DFT results

Sc4SiTe (No. 15) by r²SCAN => heat of formation -0.71 eV atom⁻¹
GdCo4B4 (No. 137) by r²SCAN => heat of formation -0.40 eV atom⁻¹
Na2YCdF8 (No. 47) by r²SCAN => heat of formation -3.07 eV atom⁻¹
Rb2PuCl6 (No. 36) by r2SCAN+U => heat of formation -2.20 eV atom⁻¹
Zr4Ga3Al (No. 25) by r²SCAN => heat of formation -0.67 eV atom⁻¹
BaYPd10 (Pmmm) by r²SCAN => heat of formation -0.44 eV atom⁻¹
RbNiAsCl6 (No. 149) by r2SCAN+U+rVV10 => heat of formation -1.16 eV atom⁻¹
AgTeF5 (No. 62) by r2SCAN+rVV10 => heat of formation -1.99 eV atom⁻¹
La2CuRhO6 (No. 11) by r2SCAN+U => heat of formation -2.40 eV atom⁻¹
K4MgW3O12 (P-1) by r²SCAN => heat of formation -2.45 eV atom⁻¹
Mg6PtBi2 (P-62m) by r²SCAN => heat of formation -0.43 eV atom⁻¹
Cu3RhF9 (No. 9) by r²SCAN => heat of formation -1.71 eV atom⁻¹
Ba3(PO4)2 (R-3m) by r²SCAN => heat of formation -3.15 eV atom⁻¹ [observed: formation enthalpy = -992 kcal/mol (298 K)]
VSb4O12 (No. 1) by r2SCAN+U => heat of formation -1.64 eV atom⁻¹
MgPtCuGa (F-43m) by r²SCAN => heat of formation -0.50 eV atom⁻¹
Ba3Ge2 (P4/mbm) by r²SCAN => heat of formation -0.59 eV atom⁻¹
C10H8Cl2CoN2 (P-1) by r2SCAN+rVV10 => heat of formation -0.15 eV atom⁻¹
TlAlCr2O8 (No. 12) by r²SCAN => heat of formation -2.05 eV atom⁻¹
HgFe(SCN)4 (No. 82) by r²SCAN => heat of formation 0.15 eV atom⁻¹
CaMg3Ge2 (No. 12) by r²SCAN => heat of formation -0.38 eV atom⁻¹
Mg8NiPt2 (Immm) by r²SCAN => heat of formation -0.42 eV atom⁻¹
Ca2MnRh2 (Immm) by r²SCAN => heat of formation -0.41 eV atom⁻¹
Ta2Co2Zn (No. 127) by r²SCAN => heat of formation -0.09 eV atom⁻¹
Rb3TaH8 (No. 15) by r²SCAN => heat of formation -0.28 eV atom⁻¹
Mo3Sb7 (No. 229) by r²SCAN => heat of formation 0.00 eV atom⁻¹
SrEuAu2P2 (No. 164) by r²SCAN => heat of formation -1.06 eV atom⁻¹
La7Y (Fm-3m) by r²SCAN => heat of formation 0.02 eV atom⁻¹
LaAt4 (No. 2) by r2SCAN+rVV10 => heat of formation -1.17 eV atom⁻¹
HoErO2(CN2) (No. 156) by r²SCAN => heat of formation -2.45 eV atom⁻¹
K2Cd3Br8 (No. 12) by r2SCAN+rVV10 => heat of formation -1.32 eV atom⁻¹
SrCu5As2 (No. 71) by r²SCAN => heat of formation -0.28 eV atom⁻¹
K2ReI2Cl4 (No. 139) by r2SCAN+rVV10 => heat of formation -1.32 eV atom⁻¹